First-principles data

scalar-relativistic Hartree-Fock run on isolated neutral Ni–Pb diatomic system, lowest electronic state found, unrestricted calculation (remark: unlike r2SCAN's) finished: number of spin-up minus spin-down electrons with the atoms 1.5 Å apart = 4, number of spin-up minus spin-down electrons with the atoms 1.6 Å apart = 4, number of spin-up minus spin-down electrons with the atoms 1.8 Å apart = 4
transition-state theory on HSE06-D3(BJ)//r2SCAN+rVV10 run on Ge-terminated Si(001)-(2×1), clean apart from the reaction site, with Ge as the top atomic layer, reaction SiH3* → SiH2* + H* (decomposition of an adsorbed fragment; the group's H moves to a surface Ge atom that is three or more bonds from its site, and its Si atom bonds to a surface Ge atom that is two bonds from its site) at the two atoms of one dimer (Ge-SiH3 and Ge-H), 2.36 nm² surface cell (remark: r2SCAN+rVV10 missed its lab check on barriers; a state with two lone dangling bonds may have a lower, spin-polarized form) finished: log₁₀ of the first-order rate constant for barrier crossing at 400 °C, in s⁻¹ = 1.2, log₁₀ of the first-order rate constant for barrier crossing at 600 °C, in s⁻¹ = 3.6, log₁₀ of the first-order rate constant for barrier crossing at 800 °C, in s⁻¹ = 5.2, log₁₀ of the first-order rate constant for barrier crossing at 1000 °C, in s⁻¹ = 6.2
r2SCAN-D4//ωB97X-D3(BJ) run on gas-phase dissociative electron attachment e⁻ + Ga(NMe2) → Ga + NMe2⁻ (remark: not checked against measurements) finished: 0 K thermochemical threshold energy = 2.58 eV
HSE06 + one-dimensional multiphonon theory run on wurtzite aluminum nitride, N-site vacancy (V_N), spin-polarized, total moment 0 μB at charge state +3 and 1 μB at charge state +2 (remark: the repulsion is overstated; such values missed their lab check badly, and real capture can be far faster) finished: direct multiphonon hole capture cross-section at room temperature, charge state +2 = 8.3e-23 cm², direct multiphonon hole capture cross-section at 150 K, charge state +2 = 2e-24 cm², direct multiphonon hole capture cross-section at 450 K, charge state +2 = 4.5e-22 cm², direct multiphonon hole capture coefficient at room temperature for the defect in charge state +2 = 7.7e-16 cm³/s, activation energy of the hole capture cross section near 300 K for charge state +2 = 0.12 eV
scalar-relativistic r2SCAN run on isolated neutral C–Rh diatomic system, lowest state found, E_int/Vnn, with Vnn the nuclear repulsion energy (remark: not checked against measurements) finished: φ(r = 0.45 Å) = 0.0869, φ(r = 0.5 Å) = 0.0717, φ(r = 0.6 Å) = 0.0489, φ(r = 0.7 Å) = 0.0317, φ(r = 0.8 Å) = 0.0195, φ(r = 0.9 Å) = 0.0115
ωB97X-D3(BJ) run on gaseous Zr(tBu)Cl3⁺, doublet, cation of: (tert-butyl)trichlorozirconium finished: net atomic charge of zirconium in the Hirshfeld scheme = 0.66 e, Hirshfeld charge on the tert-butyl group = 0.61 e, q_Hirshfeld per Cl atom = -0.09 e, Hirshfeld atomic spin population of zirconium = 0.18, Hirshfeld spin population on the tert-butyl ligand = 0.78, lowest Hirshfeld spin population on a single Cl atom = 0.00
optB88-vdW//rev-vdW-DF2 run on reaction CoH(PF3)4(g) + SiH4(g) → CoSi(s) + 4 PF3(g) + 5/2 H2(g) (remark: this method missed its lab check, putting depositions too far uphill) finished: electronic reaction energy ΔEr = 0.89 eV, thermodynamic driving force as ΔG of reaction at 200 °C, each gas at 1 bar = -2.53 eV, thermodynamic driving force as ΔG of reaction at 300 °C, each gas at 1 bar = -3.17 eV, thermodynamic driving force as ΔG of reaction at 400 °C, each gas at 1 bar = -3.80 eV
ωB97M-V//ωB97X-D3(BJ) run on product complex of the gas-phase reaction Ru(C2H5)Cp(CO)2 + SiH(OSiH3)3 → RuHCp(CO)2 + Si(OSiH3)3(CH2CH3), singlet; second reactant: a molecular model of a hydride; surface modeled: silica (remark: not checked against measurements) finished: H − H(separated reactants) at 298 K = -108.6 kJ mol⁻¹
rev-vdW-DF2 on r2SCAN+rVV10 geometries run on single In atom on free-standing graphene with a mono-H-terminated divacancy (4 rim atoms, one H each) (remark: the same calculation in r2SCAN+rVV10 missed its lab check) finished: E_bind at the most favourable binding site, free-atom reference, positive when bound = 1.03 eV, transition-state energy for penetration relative to the free atom = 2.39 eV, ΔE at the most stable site, relative to an adatom on the defect-free sheet = -0.09 eV, energy at the through-sheet saddle point with respect to an adatom on the defect-free sheet = 3.33 eV
CCSD(T)//ωB97X-D3(BJ) run on the gas-phase ion-pair formation e⁻ + SbI → Sb⁺ + I⁻ + e⁻ (remark: not checked against measurements; an atom's spin-orbit lowering may be too small) finished: 0 K thermochemical threshold energy = 7.67 eV
r2SCAN+rVV10 run on polar orthorhombic (Pca21) ZrO2 with Ca on 3.12% of the cation sites and compensating vacancies on 1.56% of the O sites, -3% biaxial strain relative to the polar phase's (001) plane, lowest-energy orientation for this phase, one Zr31CaO63 SQS cell (remark: not checked against measurements) finished: ΔE relative to the polar Pca2_1 film = -61.4 meV per formula unit
r2SCAN run on amorphous In-Ga-Zn oxide (In:Ga:Zn = 1:3:6), Zn atom (neighbours O at 1.92, 2.00 and 2.07 Å; nearest metal Ga at 2.89 Å; 1.8 Å from the defect) with the most spin in its sphere at an O vacancy (charge +1; the missing O was bonded to 1 In, 1 Ga and 2 Zn; nearest metals Zn at 1.8 Å, Zn at 1.9 Å, Ga at 2.3 Å, In at 2.5 Å and Zn at 2.8 Å) (remark: not checked against measurements; a learned potential made the glass; the isotropic part lacks core polarization; this form is never the stable one in HSE06) finished: Fermi contact term a_iso for ⁶⁷Zn = 288 MHz, smallest-magnitude principal value of the ⁶⁷Zn hyperfine tensor = 278 MHz, ⁶⁷Zn hyperfine principal value (intermediate in magnitude) = 280 MHz, ⁶⁷Zn hyperfine principal value (largest in magnitude) = 305 MHz
B2GP-PLYP-D3(BJ)//ωB97X-D3(BJ) run on the gas-phase dissociation ZrOBr → ZrBr + O (remark: not checked against measurements; a ground state's spin is unsure) finished: 0 K bond dissociation energy = 8.06 eV
r2SCAN+rVV10 run on pristine anatase TiO2(101), surface O atom (bonded to O and 3 Ti; 0.5 Å below the adsorbate-free surface's top heavy atom; one of 2 alike) beside reacted F2 (split into 2 × F (on Ti)), 0.86 nm⁻² coverage (remark: other products may be lower) finished: oxygen–oxygen bond length = 1.46 Å, shortest O-Ti bond distance = 2.12 Å, length of the longest oxygen–titanium bond = 2.27 Å
rev-vdW-DF2 run on Ni_Ru in the outermost atomic layer of Ru(0001) finished: Ni z-coordinate relative to the top atoms of the clean slab (positive towards vacuum) = -0.03 Å, off-centre displacement of the nickel atom = 0.03 Å, shortest Ni–Ru distance = 2.56 Å, net charge on nickel (Bader partitioning) = -0.03 e, greatest distance moved by a host atom = 0.02 Å
HSE06 at r2SCAN's lattice run on argutite (germania), H interstitial (H_i), charge +1, Cs symmetry, local vibrational mode: the 2nd highest of 4, a bend or wag of H across its bond to O finished: ω_harm = 1263 cm^-1